Simulation summary

compound & system & method & remark & thermochemical onset at 0 K [eV] \\
\hline
gas-phase dissociative electron attachment e⁻ + Ge(NHMe)(NEtMe) → Ge(NHMe)⁻ + NEtMe & - & r²SCAN-D4//ωB97X-D3(BJ) & not checked against measurements; a ground state's spin is unsure & 2.46 \\
loss of Br⁻ from MoClBr on gas-phase electron attachment to leave neutral MoCl & - & PBE0-D3(BJ)//ωB97X-D3(BJ) & not checked against measurements & 0.06 \\
ionizing electron–SeO(OH) collision producing SeO + OH⁺ + 2e in the gas phase & - & B2GP-PLYP-D3(BJ)//ωB97X-D3(BJ) & not checked against measurements & 15.41 \\
gas-phase EI fragmentation pathway GeF$_{2}$(NH$_{2}$)$_{2}$ + e⁻ → [GeF$_{2}$(NH$_{2}$)]⁺ + NH$_{2}$ + 2e⁻ & - & CCSD(T)//ωB97X-D3(BJ) & not checked against measurements & 12.34 \\
dissociative electron capture by gaseous SnCl$_{4}$(NH$_{3}$) to form the SnCl$_{4}$⁻ anion and neutral NH$_{3}$ & - & ωB97M-V//ωB97X-D3(BJ) & not checked against measurements & -1.82 \\
the gas-phase dissociative ionization e⁻ + SnMe3(NHtBu) → SnMe2(NHtBu) + CH3⁺ + 2 e⁻ & - & PBE0-D3(BJ)//ωB97X-D3(BJ) & not checked against measurements & 12.73 \\
gas-phase dissociative ionization e⁻ + ZnCl(dmp) → Zn(dmp)⁺ + Cl + 2 e⁻ & dmp: 3-dimethylaminopropyl & r²SCAN-D4//ωB97X-D3(BJ) & not checked against measurements & 10.62 \\
gas-phase dissociative ionization e⁻ + Mo(acac)2 → Mo(acac) + acac⁺ (rearranged) + 2 e⁻ & acac: acetylacetonato & PBE0-D3(BJ)//ωB97X-D3(BJ) & not checked against measurements; a ground state's spin is unsure & 13.83 \\
the gas-phase ion-pair formation e⁻ + Se(NCO)2 → Se(NCO)⁺ + NCO⁻ + e⁻ & - & ωB97M-V//ωB97X-D3(BJ) & not checked against measurements & 8.00 \\
gas-phase dissociative ionization e⁻ + TiF4(NMe3) → TiF4⁺ + NMe3 + 2 e⁻ & - & B2GP-PLYP-D3(BJ)//ωB97X-D3(BJ) & not checked against measurements & 15.44 \\
gas-phase dissociative electron attachment e⁻ + NsBu2 → CH3CH2CH(CH3)N⁻ + CH3CHCH2CH3 & parent molecule: di-sec-butylaminyl radical & PBE0-D3(BJ)//ωB97X-D3(BJ) & not checked against measurements & 2.77 \\
the gas-phase dissociative electron attachment e⁻ + NHF → NF + H⁻ & - & ωB97M-V//ωB97X-D3(BJ) & not checked against measurements & 2.42 \\
gas-phase dissociative ionization e⁻ + Ir(C5Me5)(C2H4) → Ir(C5Me5) + C2H4⁺ + 2 e⁻ & - & ωB97M-V//ωB97X-D3(BJ) & not checked against measurements; a ground state's spin is unsure & 13.20 \\
gas-phase dissociative ionization e⁻ + AlMe2(OSiH3) → AlMe2 + SiH3O⁺ (rearranged) + 2 e⁻ & - & B2GP-PLYP-D3(BJ)//ωB97X-D3(BJ) & not checked against measurements & 12.07 \\
gas-phase dipolar dissociation e⁻ + Pt(C$_{2}$H$_{4}$)(CO)$_{2}$ → Pt(CO)$_{2}$⁻ + C$_{2}$H$_{4}$⁺ + e⁻ & - & ωB97M-V//ωB97X-D3(BJ) & not checked against measurements & 10.54 \\
gas-phase dissociative electron attachment e⁻ + Co(NH2)(chd) → Co(chd) + NH2⁻ & chd: 1,3-cyclohexadiene & B2GP-PLYP-D3(BJ)//ωB97X-D3(BJ) & not checked against measurements; a ground state's spin is unsure; spin-contaminated & 2.88 \\
the gas-phase dissociative ionization e⁻ + CF3Cl → CF2Cl + F⁺ + 2 e⁻ & - & ωB97M-V//ωB97X-D3(BJ) & - & 22.72 \\
gas-phase electron-impact dissociative ionization ZrCl$_{3}$Br + e⁻ → Cl⁺ + ZrCl$_{2}$Br + 2e⁻ & - & r²SCAN-D4//ωB97X-D3(BJ) & not checked against measurements & 17.97 \\
gas-phase electron-impact dissociative ionization TiCl$_{2}$Br + e⁻ → Br⁺ + TiCl$_{2}$ + 2e⁻ & - & ωB97M-V//ωB97X-D3(BJ) & not checked against measurements & 15.34 \\
the gas-phase dissociative electron attachment e⁻ + SbCl2(SH) → SbCl(SH) + Cl⁻ & - & r²SCAN-D4//ωB97X-D3(BJ) & not checked against measurements & -0.22 \\
gas-phase dissociative ionization e⁻ + ZrCpF3 → ZrF3⁺ + Cp + 2 e⁻ & - & r²SCAN-D4//ωB97X-D3(BJ) & not checked against measurements & 11.87 \\
IrCl2(NH2) + Cl⁻ channel of DEA to gaseous IrCl3(NH2) & - & B2GP-PLYP-D3(BJ)//ωB97X-D3(BJ) & not checked against measurements; spin-contaminated & -1.35 \\
I-atom loss on electron ionization of gaseous C$_{2}$H$_{5}$I (products: C$_{2}$H$_{5}$⁺ + I + 2 e⁻) & parent molecule: iodoethane & B2GP-PLYP-D3(BJ)//ωB97X-D3(BJ) & this method's mean absolute error is over its lab check's limit & 10.37 \\
gas-phase ion-pair formation e⁻ + GeMe3(SMe) → GeMe2(SMe)⁺ + CH3⁻ + e⁻ & - & ωB97M-V//ωB97X-D3(BJ) & not checked against measurements & 9.43 \\
electron-impact ion-pair formation from gas-phase Ge(SH)$_{2}$ yielding Ge(SH)⁺ and SH⁻ & - & PBE0-D3(BJ)//ωB97X-D3(BJ) & not checked against measurements & 8.47 \\
process HfCl$_{3}$(OCH$_{2}$CF$_{3}$)(g) + e⁻ → HfCl$_{3}$(g) + OCH$_{2}$CF$_{3}$⁺(g, rearranged) + 2e⁻ & - & ωB97M-V//ωB97X-D3(BJ) & not checked against measurements & 13.16 \\
gas-phase electron-impact dissociative ionization N$_{2}$O + e⁻ → N⁺ + NO + 2e⁻ & parent molecule: nitrous oxide & r²SCAN-D4//ωB97X-D3(BJ) & - & 19.93 \\
gas-phase dissociative electron attachment e⁻ + dmp → (CH3)2NCH2CH2⁻ + CH2 & parent molecule: 3-dimethylaminopropyl radical & CCSD(T)//ωB97X-D3(BJ) & not checked against measurements & 3.92 \\
dipolar dissociation (DD) channel e⁻ + TiCl$_{3}$(OH) → Cl⁻ + [TiCl$_{2}$(OH)]⁺ + e⁻ (gas phase) & - & PBE0-D3(BJ)//ωB97X-D3(BJ) & not checked against measurements & 8.85 \\
gas-phase ion-pair formation e⁻ + CF3C≡CF → CF3⁺ + C2F⁻ + e⁻ & parent molecule: tetrafluoropropyne & r²SCAN-D4//ωB97X-D3(BJ) & not checked against measurements & 11.19 \\
gas-phase dissociative ionization e⁻ + GeMeCl → GeCl⁺ + CH3 + 2 e⁻ & - & PBE0-D3(BJ)//ωB97X-D3(BJ) & not checked against measurements & 10.08 \\
the gas-phase dissociative electron attachment e⁻ + SiCl(OSiH3) → SiCl⁻ + SiH3O & - & ωB97M-V//ωB97X-D3(BJ) & not checked against measurements & 4.41 \\